{"compound": "Sb2Se", "space_group": "P-3m1", "method": "r2SCAN+D4, with independent particles", "film's extinction coefficient k at 193 nm": 1.58, "film's refractive index n at 193 nm": 0.82}
{"compound": "Fe3Ge3Na4O15", "space_group": "P-4", "method": "r2SCAN+U", "largest atomic moment [μB]": 3.82, "magnetisation [T]": 0.03, "lead of parallel spins over the best other order [meV per magnetic atom]": -7}